formula  symmetry  theory  remark  result
La₃FeO₆  No. 146  PET-OMat-S (machine-learned potential)  -  elastic constant C44 40.21 GPa; Poisson's ratio (Hill average) 0.333
In5As2Sb3  R3m  PET-MAD-S 1.6 (machine-learned potential)  -  elastic constant C44 19.01 GPa; Poisson's ratio (Hill average) 0.304; Vickers hardness (empirical estimate) 3.244 GPa
In₃Ga₂P₄As  No. 160  PET-OMAD-S (machine-learned potential)  -  elastic constant C44 28.67 GPa; Poisson's ratio (Hill average) 0.290; Vickers hardness (empirical estimate) 4.905 GPa; longitudinal speed of sound in a polycrystal 4.800 km/s; transverse speed of sound in a polycrystal 2.612 km/s; elastic Debye temperature 301.6 K
Ag2GaAlO4  P-3m1  SevenNet-l3i5 (machine-learned potential)  -  elastic constant C44 15.86 GPa; Poisson's ratio (Hill average) 0.350
NbSn₃S₈  No. 164  vdW-DF-C09  -  elastic constant C44 14.73 GPa; Poisson's ratio (Hill average) 0.268
ScInO₃  No. 155  MACE-MPA-0+D3(BJ) (machine-learned potential)  -  elastic constant C44 70.76 GPa; Poisson's ratio (Hill average) 0.316; longitudinal speed of sound in a polycrystal 6.832 km/s; transverse speed of sound in a polycrystal 3.545 km/s; elastic Debye temperature 510.2 K
Zr2RuFeSe2  R3m  DFT (PBE)  doubtful  elastic constant C44 62.01 GPa; Poisson's ratio (Hill average) 0.324; longitudinal speed of sound in a polycrystal 5.297 km/s; transverse speed of sound in a polycrystal 2.701 km/s; elastic Debye temperature 345.0 K
ScSn2SbSe5  P3m1  rVV10  -  elastic constant C44 24.13 GPa; highest zone-centre vibration of the computed cell 233.6 cm⁻¹; Poisson's ratio (Hill average) 0.276